Q: What does PBEsol on r2SCAN geometries give for slip by 1/2[1-10] on the (111) plane in GaSb (F-43m, no. 216) (in the shuffle set) (remark: not checked against measurements)?
A: The unstable stacking-fault energy, also relaxed sideways is 782 mJ/m².

Task: estimate the DFT (r2SCAN) result for slip by [100] on (010) in Sn (I41/amd) (remark: not checked against measurements).
Answer: unstable stacking energy, atoms relaxed only perpendicular to the fault plane 424 mJ/m², u$_{max}$/u$_{slip}$ on the γ-line, with relaxation only perpendicular to the slip plane 0.29 and maximum restoring stress, relaxation along the plane normal only 4.13 GPa